Task: estimate the r2SCAN result for BaSrCa2N8 in P2.
Answer: enthalpy of formation -0.60 eV/atom

Q: What does MS0 give for Ag2InGaO4 in P-6m2 (remark: doubtful: it includes the strain energy of another functional's geometry)?
A: The enthalpy of formation is -1.20 eV/atom.

Task: estimate the PBEsol result for LaAu5Zn in I-4m2, no. 119.
Answer: enthalpy of formation -0.50 eV/atom

Task: estimate the mBEEF result for Zr3MoPt2 in P4/mmm (remark: doubtful: it includes the strain energy of another functional's geometry).
Answer: enthalpy of formation -0.77 eV/atom

Task: estimate the PBEsol result for HfNbTi2C4 in P2/m, no. 10.
Answer: enthalpy of formation -0.87 eV/atom

Task: estimate the LDA result for Sr2Mg2HfScAu4 in C222, no. 21.
Answer: enthalpy of formation -0.55 eV/atom

Q: What does PET-OMat-S (machine-learned potential) give for cobalt monogermanide in Pnma, no. 62?
A: The enthalpy of formation is -0.21 eV/atom.

Task: estimate the r2SCAN result for NbNi6Cd in P4/mmm, no. 123.
Answer: enthalpy of formation -0.11 eV/atom

Q: What does LDA give for half-Heusler ScAuPb?
A: The enthalpy of formation is -0.68 eV/atom.

Q: What does HSE06 give for Hg7S4Te3 in R3m, no. 160 (remark: doubtful: it includes the strain energy of another functional's geometry)?
A: The enthalpy of formation is -0.22 eV/atom.

Q: What does PBEsol give for TiWGe in P-62m, no. 189?
A: The enthalpy of formation is -0.31 eV/atom.

Q: What does rev-vdW-DF2 give for LiMgPtBi in F-43m?
A: The enthalpy of formation is -0.47 eV/atom.